Simulation summary

Crystal, System, Theory, Remark, log10(r/s⁻¹) for barrier crossing per vacant site from the gas at 1 Torr and 25 °C, log10(r/s⁻¹) for barrier crossing per vacant site from the gas at 1 Torr and 250 °C, log10(r/s⁻¹) for barrier crossing per vacant site from the gas at 1 Torr and 600 °C, log₁₀ of the surface reaction rate constant k (s⁻¹) from the adsorbed state at 25 °C, log₁₀ of the surface reaction rate constant k (s⁻¹) from the adsorbed state at 250 °C
"Si(111), with one H on each top Si atom", "etch step (*Si)SiBr3 + H2O(g) → *SiH + SiBr3(OH)(g) (H2O breaking the last Si-Si back bond), 1.15 nm² cell", transition-state theory on r²SCAN+rVV10, this method missed its lab check on barriers, -24.1, -12.8, -6.6, -18.7, -6.3